Q: What does rev-vdW-DF2 give for fluorine adatom layer on the NiAl(110) surface exposing both aluminum and nickel (0.94 nm² cell)?
A: The φ (coverage 1.1 nm⁻²) is 5.39 eV and the mean net charge per adsorbate from Bader analysis, coverage 1.1 per nm² is -0.88 e.

Task: estimate the harmonic transition-state theory on r2SCAN+rVV10//rev-vdW-DF2 result for the reaction Ir(CH3C(O)CC(CH3)O)(C2H4)2* → Ir(C2H4)2* + CH3C(O)CC(CH3)O* on Ir(211) (remark: the same calculation in rev-vdW-DF2 missed its lab check on barriers).
Answer: 200 °C forward rate constant, log10(k/s⁻¹) 10.5, 300 °C forward rate constant, log10(k/s⁻¹) 11.0, 400 °C forward rate constant, log10(k/s⁻¹) 11.4 and log10 k_b (s⁻¹ per site, unit coverages) at 300 °C 1.5

Q: What does harmonic transition-state theory on rev-vdW-DF2 give for the reaction Mo(PhEt)* + O* → Mo* + cyclo[C(CH2CH3)(O)CHCHCHCHCH]* on Mo(321) (PhEt: ethylbenzene) (remark: this method missed its lab check on barriers; the saddle is only one stage's, and another may be higher; the barrier may be too low, as DFT didn't follow the whole path; DFT didn't follow the whole path)?
A: The log10 of the forward rate constant in site⁻¹ s⁻¹ at 200 °C and unit coverages is -13.9, the log10 of the forward rate constant in site⁻¹ s⁻¹ at 300 °C and unit coverages is -9.2, the log10 of the forward rate constant in site⁻¹ s⁻¹ at 400 °C and unit coverages is -6.0 and the log10 k_b (s⁻¹ per site, unit coverages) at 300 °C is 6.0.

Task: estimate the ωB97M-V//ωB97X-D3(BJ) result for the gas-phase dissociative electron attachment e⁻ + AsMe2 → AsMe⁻ + CH3 (remark: not checked against measurements).
Answer: thermochemical threshold E_th(0 K) 1.84 eV

Task: estimate the optB88-vdW//r2SCAN+rVV10 result for the reaction O-H* + Hf(NMe2)4 → O-Hf(NMe2)3* + HNMe2 (Hf(NMe2)4 = tetrakis(dimethylamido)hafnium) at a full inhibitor layer of trimethoxy(phenyl)silane (bound by SiPh(OMe)3 + H* → SiC8H11O2* + CH4O; 2.5 per nm²) on amorphous HfO₂ surface bearing 6.7 OH groups per nm² (1.19 nm² cell) (remark: not checked against measurements; from a constrained structure, not a true saddle; one patch of a glass that a learned potential made).
Answer: apparent barrier (transition state vs. separated reactants) 3.40 eV, E_TS − E_IS, with the adsorbed state as initial state (IS) 4.50 eV and E_TS(inhibited) − E_TS(uninhibited), each at its best site 5.41 eV

Task: estimate the r2SCAN meta-GGA result for a Zn atom (bonded to 5 O; 2.91 Å from the defect) at an O vacancy holding two H (charge +2; as one H on metal and a hydroxyl; the missing O was bonded to 3 Ga; nearest metals Ga at 1.6 Å, Ga at 2.0 Å, Ga at 2.3 Å, Zn at 3.1 Å and Ga at 3.2 Å) in amorphous Ga-Zn oxide (Ga:Zn = 2:1) (remark: such values missed their lab check; a learned potential made the glass; the sign means little, as η is near 1).
Answer: ⁶⁷Zn NMR quadrupolar coupling parameter C_Q -16.6 MHz and EFG tensor asymmetry 0.96

Q: What does RPBE give for the Mnᵢ defect in cobalt disilicide (space group Fm3̄m, No. 225)?
A: The local magnetic moment of the Mn defect atom, positive when parallel to the cell's total moment is 1.79 μ_B.

Q: What does r2SCAN meta-GGA give for a Zn atom (bonded to 4 O; 3.29 Å from the defect) at interstitial H (charge -1; as H on metal; nearest metals Ga at 1.6 Å, Zn at 1.9 Å, Zn at 2.6 Å, Ga at 2.7 Å and Ga at 3.1 Å) in amorphous indium gallium zinc oxide with an atomic ratio of In:Ga:Zn = 1:3:6 (remark: such values missed their lab check; a learned potential made the glass; usually not the lowest form at this charge)?
A: The ⁶⁷Zn NMR quadrupolar coupling parameter C_Q is 14.9 MHz and the EFG tensor asymmetry is 0.15.

Q: What does r2SCAN on HSE06 geometries give for the V_Ga defect in beta-gallia (space group C2/m, No. 12) (charge +2, spin 3/2, on the Ga site with 4 O at a mean 1.84 Å, about C1 symmetry, nucleus: O with 3 Ga at 1.87 to 2.01 Å, 4.83 Å from the atom with the most spin, mean of 2 alike) (remark: a lower, rearranged state exists; the state is in doubt; the ground state is unsure)?
A: The eQV_zz/h at the ¹⁷O nucleus is -4.85 MHz and the integrated spin magnetization in the atom's Voronoi volume is 0.460 electrons.

Q: What does DFT-LDA give for Gd-substituted polar orthorhombic Hf₀.₅Zr₀.₅O₂ with Gd on 6.25% of cation sites and 1.56% of the O sites vacant to compensate it (clamped to the polar phase's (111) plane at -2% biaxial strain, in its own lowest orientation, one quasi-random Hf15Zr15Gd2O63 cell) (remark: not checked against measurements; 4f levels left out)?
A: The theoretical E_g (counting any defect levels) is 3.3 eV.

Q: What does HSE06 + Boltzmann transport with a constant mean free path give for LiIr₃ (space group Imm2, No. 44) (r2SCAN structure, axes a < c < b) (remark: the same calculation in r2SCAN missed its lab check)?
A: The ordinary Hall effect (OHE) coefficient in a weak a-axis magnetic field at 295 K (negative for electrons) is 1.80 ×10⁻¹⁰ m³/C, the ordinary Hall coefficient R_0 at 295 K in a weak field parallel to b (negative for electron-like carriers) is 0.662 ×10⁻¹⁰ m³/C, the initial slope dρ_H/dB of the ordinary Hall resistivity at 295 K for B ∥ c (negative if electron-like) is 2.09 ×10⁻¹⁰ m³/C and the ordinary R_H at 295 K (low-field limit, directional average, negative if electron-like) is 1.52 ×10⁻¹⁰ m³/C.

Task: estimate the HSE06 ΔSCF on r2SCAN geometries result for an O atom (of a hydroxyl; neighbours Ga at 1.90 Å (which has 4 O), Ga at 1.97 Å (6 O); H at 1.021 Å; 1.02 Å from the defect) at interstitial H (charge -1; as a hydroxyl; nearest metals Ga at 2.4 Å, Ga at 2.5 Å, Zn at 2.5 Å, Zn at 2.7 Å and In at 2.9 Å) in InGaZnO₄ (amorphous, low density, 5.53 g/cm³) (remark: a learned potential made the glass; metals trap two of the electrons, and in HSE06 such forms are almost never as stable as charge +1; includes a lasting rearrangement of the glass; without the cell's charged background, about 0.2 eV higher per unit of positive charge).
Answer: O 1s XPS binding energy shift vs. the mean over O atoms in the defect-free film 0.94 eV

Q: What does PBE0-D3(BJ)//ωB97X-D3(BJ) give for the gas-phase ion-pair formation e⁻ + Se(NHMe)2 → Se(NHMe)⁻ + NHMe⁺ (rearranged) + e⁻ (remark: not checked against measurements)?
A: The thermochemical threshold E_th(0 K) is 6.85 eV.

Q: What does r2SCAN ΔSCF on r2SCAN+rVV10 geometries give for a surface Al atom (bonded to 3 O, and to N of the adsorbate; 0.4 Å above the adsorbate-free surface's top heavy atom) beside intact adsorbed SiMe3(NMe2) on bare alpha-Al₂O₃ (0001) (coverage 0.73 per nm²) (remark: its lab check passed, but had no case like this)?
A: The Al 2p3/2 binding energy shift relative to the substrate peak is -0.55 eV, the Al 2p3/2 core-level shift excluding final-state screening, relative to the same line of the substrate is -0.79 eV and the final-state contribution to the Al 2p3/2 core-level shift relative to the substrate peak is 0.24 eV.

Task: estimate the r2SCAN meta-GGA result for the v_V× defect in vanadium mononitride (space group P6̄m2, No. 187) (remark: not checked against measurements).
Answer: formation energy with μ_V = E_bulk(V) 4.66 eV

Task: estimate the a collision-limit estimate on CCSD(T)//PBE0-D3(BJ) result for the gas-phase reaction SiCl2(OH2) → SiCl2 + H2O (remark: not checked against measurements).
Answer: upper bound on log10(k∞/s⁻¹) at 200 °C 12.5